DFT results

- HfSi3Se8 in No. 12: SevenNet-l3i5 (machine-learned potential) shear modulus (Hill average) 25.18 GPa, Young's modulus (Hill average) 63.96 GPa, Poisson's ratio (Hill average) 0.270, longitudinal speed of sound in a polycrystal 3.830 km/s, transverse speed of sound in a polycrystal 2.149 km/s, elastic Debye temperature 251.4 K
- Co3Mn in No. 166: MACE-MPA-0 (machine-learned potential) shear modulus (Hill average) 74.83 GPa, Young's modulus (Hill average) 187.0 GPa, elastic constant C11 234.8 GPa, elastic constant C12 93.91 GPa, elastic constant C13 43.11 GPa, elastic constant C33 290.1 GPa